Computed values

RPBE//rev-vdW-DF2 predicts that adsorbed CO on Al-terminated Al3Ti(110) (remark: the same calculation in rev-vdW-DF2 missed its lab check) has an adsorption energy (negative if bound) of -0.80 eV and a formation energy (against CH4(g), H2O(g) and H2(g)) of 1.92 eV.
r2SCAN+rVV10 predicts that the ligand transfer F* + Si(CH3)3(NMe2) → NMe2* + SiF(CH3)3, which hands NMe2 to a top In atom (originally bonded to 3 O and 3 F) on fluorinated bixbyite In2O3(111), with 3.4 F per nm² (1.78 nm² cell) (remark: the product has a lower form) has a length of the new N-In bond in the product of 2.23 Å.